First-principles data

F-modified Si(100) (13.5 F nm⁻² added to the bare p(2×2) buckled-dimer reconstruction), one impact of a neutral 35 eV Ar atom, incident at 0° to the surface normal, trajectory 0.72 Å from F (height 1.0 Å above the top) and 1.81 Å from Si (depth 0.2 Å below the top), 0 K slab; r2SCAN molecular dynamics (remark: not checked against measurements; one trajectory, not a mean); exit energy of the reflected Ar 0.99 eV; fraction of incident energy retained by the reflected Ar 2.8 %; exit angle of the scattered Ar from the surface normal 20 deg; total scattering angle of reflected Ar with respect to the incident beam direction 160 deg; kinetic energy of the SiF2 ejected from the front 0.36 eV; exit angle of the SiF2 ejected from the front (from the normal) 23 degrees